## Hf4Ni4Bi3Sb (space group No. 42)
HSEsol results
remark: doubtful: it includes the strain energy of another functional's geometry
mixing energy relative to HfNiBi and HfNiSb in the Pmma structure: -1.706 meV atom⁻¹